DFT results

Compound	Symmetry	Theory	Result
CoHfF₆	R-3	r2SCAN+U	ΔHf -3.43 eV atom⁻¹
Ni₃I₂O₁₂	P-3	DFT (r2SCAN)	ρ 5.23 g/cm^3; ΔE vs. competing phases 78 meV/atom; E_coh per atom 3.49 eV atom⁻¹